DFT results

V7Al (space group R-3m), Ga substituting for Al, 1 in 4
functional: r2SCAN
D(E) averaged from about 0.4 eV below to about 0.4 eV above E<sub>F</sub>: 1.240 states/eV per atom

orthorhombic Ca-Ag-Ga-Al compound Ca<sub>2</sub>AgGa<sub>3</sub>Al<sub>4</sub> (space group No. 21), Ge<sub>Ga</sub> defect (4-fold site), 1 out of 9
functional: PBEsol
remark: doubtful: it relaxed to a cell whose proportions differ from the given one's by over 8%
D(E) averaged from about 0.4 eV below to about 0.4 eV above E<sub>F</sub>: 0.277 states/eV per atom

AuCu7 (space group Fm-3m), neutral Au vacancy, 32-atom cell
functional: SOGGA
D(E) averaged from about 0.4 eV below to about 0.4 eV above E<sub>F</sub>: 0.316 states/eV per atom

hexagonal GdCuGe (gadolinium copper germanide) (space group No. 194)
functional: PBEsol+SOC
D(E) averaged from about 0.4 eV below to about 0.4 eV above E<sub>F</sub>: 0.518 states/eV per atom
largest atomic spin magnetic moment: 6.759 μB
largest absolute orbital contribution to an atom's magnetic moment: 0.047 μB

tetragonal Mg-Sc-Cu compound Mg<sub>2</sub>Sc<sub>3</sub>Cu (space group No. 123), Ag<sub>Mg</sub> defect, 1 out of 8
functional: r2SCAN+SOC
D(E) averaged from about 0.4 eV below to about 0.4 eV above E<sub>F</sub>: 0.848 states/eV per atom

cubic NaPt<sub>3</sub>O<sub>4</sub> (sodium platinum oxide) (space group No. 223), N<sub>O</sub> defect, 1 out of 16
functional: r2SCAN
D(E) averaged from about 0.4 eV below to about 0.4 eV above E<sub>F</sub>: 0.240 states/eV per atom

cubic Ag-Sn-Bi compound AgSnBi (space group No. 216), Au<sub>Ag</sub> defect, 25% Au doping
functional: BLYP
remark: doubtful
D(E) averaged from about 0.4 eV below to about 0.4 eV above E<sub>F</sub>: 0.442 states/eV per atom

tetragonal Fe-Rh-Pt compound FeRh<sub>6</sub>Pt (space group No. 123)
functional: PBEsol
D(E) averaged from about 0.4 eV below to about 0.4 eV above E<sub>F</sub>: 1.286 states/eV per atom
largest atomic spin magnetic moment: 2.789 μB

tetragonal Ti-Cu-Al compound Ti<sub>4</sub>Cu<sub>3</sub>Al (space group No. 99), neutral Va<sub>Ti</sub> defect (site 3 of 4), 32-site supercell
functional: r2SCAN+D3(BJ)-ATM
D(E) averaged from about 0.4 eV below to about 0.4 eV above E<sub>F</sub>: 0.607 states/eV per atom

Zr3Ta4C7 (space group P-1)
functional: HSE06
D(E) averaged from about 0.4 eV below to about 0.4 eV above E<sub>F</sub>: 0.216 states/eV per atom

trigonal Co<sub>2</sub>AlSi<sub>2</sub> (cobalt aluminum silicide) (space group No. 164), Ir<sub>Co</sub> defect, 1 out of 18
functional: PBEsol
D(E) averaged from about 0.4 eV below to about 0.4 eV above E<sub>F</sub>: 0.328 states/eV per atom

TiAl3-type HfGa<sub>3</sub>, In<sub>Ga</sub> defect (site 2 of 2), 1 out of 27
functional: LDA
D(E) averaged from about 0.4 eV below to about 0.4 eV above E<sub>F</sub>: 0.280 states/eV per atom

BaCaRh2Ge2 (space group P4mm), neutral Rh-on-Ge antisite (site 1 of 2), 24-atom cell
functional: PBEsol
D(E) averaged from about 0.4 eV below to about 0.4 eV above E<sub>F</sub>: 0.527 states/eV per atom

hexagonal Hf-Pt-In compound Hf<sub>6</sub>PtIn<sub>2</sub> (space group No. 189), neutral In<sub>i</sub> defect, 27-site supercell
functional: HISS
D(E) averaged from about 0.4 eV below to about 0.4 eV above E<sub>F</sub>: 0.551 states/eV per atom

tetragonal V<sub>4</sub>PdS<sub>8</sub> (vanadium palladium sulfide) (space group No. 119), neutral Va<sub>S</sub> defect (4-fold site), 26-site supercell
functional: PBEsol
D(E) averaged from about 0.4 eV below to about 0.4 eV above E<sub>F</sub>: 0.701 states/eV per atom
degree of spin polarisation around E<sub>F</sub>: 0.58 %
M<sub>tot</sub> per cell: 3.066 μB
largest atomic spin magnetic moment: 0.755 μB

tetragonal Mg-Ru-Fe-Ga compound MgRu<sub>4</sub>FeGa<sub>2</sub> (space group No. 123), neutral Mg<sub>Ga</sub> defect (14-fold site), 32-site supercell
functional: PBEsol
remark: not the ground state
D(E) averaged from about 0.4 eV below to about 0.4 eV above E<sub>F</sub>: 0.860 states/eV per atom
degree of spin polarisation around E<sub>F</sub>: 6.40 %
M<sub>tot</sub> per cell: 9.115 μB
largest atomic spin magnetic moment: 2.335 μB